Calculated properties

* rhombohedral Zr6ON [R32, No. 155], N–O antisite pair, charge: 0: r²SCAN formation energy of a close antisite pair -0.04 eV
* orthorhombic Sr2Cu3O5 [Cmmm, No. 65], Cu–Sr antisite pair, charge: 0: r²SCAN (remark: ends as another defect, in which an exchanged atom lies far from the site that it was given) formation energy of a close antisite pair 2.48 eV
* monoclinic Y(SeO3)F [P21/m, No. 11], F–O antisite pair, charge: 0: r²SCAN formation energy of a close antisite pair 2.32 eV
* CaCu5-type SrCu5 [P6/mmm], Cu and Sr on each other's sites, charge: 0: r²SCAN (remark: ends as another defect, in which an exchanged atom lies far from the site that it was given) formation energy of a close antisite pair 2.68 eV
* L21 Ru2MnGa, Ga–Mn antisite pair, charge: 0: r²SCAN formation energy of a close antisite pair 1.01 eV
* MgCuP [Pnma], Cu and Mg on each other's sites, charge: 0: r²SCAN formation energy of a close antisite pair 1.22 eV
* monoclinic NiP4O11 [P21/c, No. 14], O–P antisite pair, charge: 0: r2SCAN+U (remark: ends as another defect, in which an exchanged atom lies far from the site that it was given) formation energy of a close antisite pair 7.50 eV
* rhombohedral Pt2Te3 [R-3m, No. 166], Pt–Te antisite pair, charge: 0: r2SCAN+rVV10 formation energy of a close antisite pair 2.46 eV
* γ-MoC [P-6m2], C and Mo on each other's sites, charge: 0: r²SCAN (remark: ends as another defect, in which an exchanged atom lies far from the site that it was given) formation energy of a close antisite pair 14.15 eV
* orthorhombic Y3SbO7 [Cmcm, No. 63], Sb–Y antisite pair, charge: 0: r²SCAN formation energy of a close antisite pair 2.27 eV
* orthorhombic ordered W0.75Mo0.25 [Immm, No. 71], Mo–W antisite pair, charge: 0: r²SCAN formation energy of a close antisite pair 0.01 eV
* tetragonal ordered Mg0.5Zn0.5Se [P-4m2, No. 115], Mg–Zn antisite pair, charge: 0: r2SCAN+rVV10 formation energy of a close antisite pair -0.06 eV
* stannite-type Cu2HgGeS4, Cu–Hg antisite pair, charge: 0: r²SCAN formation energy of a close antisite pair 0.34 eV
* monoclinic Ba7Ir6O19 [C2/m, No. 12], Ba–Ir antisite pair, charge: 0: r²SCAN (remark: ends as another defect, in which an exchanged atom lies far from the site that it was given) formation energy of a close antisite pair 5.72 eV
* orthorhombic Hf2Al3 [Fdd2, No. 43], Al–Hf antisite pair, charge: 0: r²SCAN formation energy of a close antisite pair 2.65 eV
* orthorhombic LaAuAl [Pnma, No. 62], Al–Au antisite pair, charge: 0: r²SCAN formation energy of a close antisite pair 0.23 eV